Simulation summary

trigonal indium monoantimonide (P3m1), point defect Sn_In, 1 out of 18
functional: PBEsol
remark: doubtful
substitution energy: 0.49 eV

Ta6CN2 (P-31m), F substituting for N, 1 in 6
functional: PBE
substitution energy: 2.42 eV